First-principles data

When Li on Mg's site in PbMg2SnO6 (R3) is calculated with derived from HSE06, and from the study of a defect (r²SCAN, against HSE06's band edges, with one trapped carrier's self-interaction removed), the ΔE between dopant acceptor level E_A and nearest band edge is 1.15 eV.
When the point defect Li_Be in AgBeGeNaO4 (No. 7) is calculated with derived from HSE06, and from the study of a defect (r²SCAN, against HSE06's band edges, with one trapped carrier's self-interaction removed), the ΔE between dopant acceptor level E_A and nearest band edge is 1.41 eV.
We ran derived from HSE06, and from the study of a defect (r²SCAN+rVV10, against HSE06's band edges, with one trapped carrier's self-interaction removed) on As on Se's site in PbSe2O5 (P21/c) and found that its ΔE between dopant acceptor level E_A and nearest band edge is 1.41 eV.
We ran derived from HSE06, and from the study of a defect (r²SCAN, against HSE06's band edges, with one trapped carrier's self-interaction removed) on the point defect Be_Al in AlNOZn (No. 29) and found that its ΔE between dopant acceptor level E_A and nearest band edge is 1.37 eV.
We ran derived from HSE06, and from the study of a defect (r²SCAN+rVV10, against HSE06's band edges, with one trapped carrier's self-interaction removed) on the point defect Li_Zn in zinc orthostannate (No. 91) and found that its ΔE between dopant acceptor level E_A and nearest band edge is 0.88 eV.
We ran derived from HSE06, and from the study of a defect (r²SCAN, against HSE06's band edges, with one trapped carrier's self-interaction removed) on the point defect Be_Al in chalcopyrite silver aluminium selenide (No. 122) and found that its ΔE between dopant acceptor level E_A and nearest band edge is 0.40 eV.
We ran derived from HSE06, and from the study of a defect (r²SCAN+rVV10, against HSE06's band edges) on the point defect Pb_Bi in α-Bi2O5Se and found that its ΔE between dopant acceptor level E_A and nearest band edge is 1.14 eV.
When Be on Al's site in delafossite AgAlO2 (R-3m) is calculated with derived from HSE06 and from a hydrogen-like model (on r²SCAN's band mass), the ΔE between dopant acceptor level E_A and nearest band edge is 0.15 eV.
When the point defect Be_Al in Al12O24SnSr8 (No. 221) is calculated with derived from HSE06, and from the study of a defect (r²SCAN, against HSE06's band edges, with one trapped carrier's self-interaction removed), the ΔE between dopant acceptor level E_A and nearest band edge is 0.77 eV.
We ran derived from HSE06 and from a hydrogen-like model (on r²SCAN+rVV10's band mass) on the point defect Na_Cd in Cd2Te3Zn (No. 9) and found that its ΔE between dopant acceptor level E_A and nearest band edge is 0.05 eV.
We ran derived from HSE06, and from the study of a defect (r²SCAN+rVV10, against HSE06's band edges) on the point defect In_Sn in Cl12Sc2Sn3 (No. 6) and found that its ΔE between dopant acceptor level E_A and nearest band edge is 1.70 eV.
When the point defect Na_Cd in Cd2HgO5Si (No. 129) is calculated with derived from HSE06, and from the study of a defect (r²SCAN, against HSE06's band edges, with one trapped carrier's self-interaction removed), the ΔE between dopant acceptor level E_A and nearest band edge is 0.68 eV.
When the point defect Mg_Sc in BiO4Sc (No. 13) is calculated with derived from HSE06, and from the study of a defect (r²SCAN, against HSE06's band edges), the ΔE between dopant acceptor level E_A and nearest band edge is 1.06 eV.
We ran derived from HSE06, and from the study of a defect (r²SCAN+rVV10, against HSE06's band edges, with one trapped carrier's self-interaction removed) on Li on Zn's site in CdZn3O4 (Pmn21) and found that its ΔE between dopant acceptor level E_A and nearest band edge is 0.21 eV.
When Na on Sr's site in Sr2BiAlO6 (P21/c) is calculated with derived from HSE06, and from the study of a defect (r²SCAN, against HSE06's band edges), the ΔE between dopant acceptor level E_A and nearest band edge is 0.66 eV.
We ran derived from HSE06, and from the study of a defect (r²SCAN, against HSE06's band edges, with one trapped carrier's self-interaction removed) on the point defect Be_Al in Ag4Al7GaNa4O16 (No. 1) and found that its ΔE between dopant acceptor level E_A and nearest band edge is 1.55 eV.
When the point defect Li_Be in BeI4Pd (No. 72) is calculated with derived from HSE06, and from the study of a defect (r²SCAN+rVV10, against HSE06's band edges, with one trapped carrier's self-interaction removed), the ΔE between dopant acceptor level E_A and nearest band edge is 0.90 eV.
We ran derived from HSE06, and from the study of a defect (r²SCAN+rVV10, against HSE06's band edges, with one trapped carrier's self-interaction removed) on Sn on Sb's site in KNaSb2S4 (C2) and found that its ΔE between dopant acceptor level E_A and nearest band edge is 0.62 eV.